Calculated properties

compound	symmetry	case	method	result
Zn2(BF4)As	I-42d	-	HSE06	calculated band gap 3.78 eV
CsKAl2O4	Pbca	-	r2SCAN+rVV10	volume 15.4 Å³/atom
ordered Ge$_{0.5}$Si$_{0.5}$B$_3$	Imma	(130)-oriented surface	r²SCAN	surface energy per unit area 2.36 J/m²
Au$_4$WO$_5$	I-4	temperature: 300	Boltzmann equation in r2SCAN+U	mean relative phonon linewidth at 300 K (BTE, r2SCAN+U) 9.44 %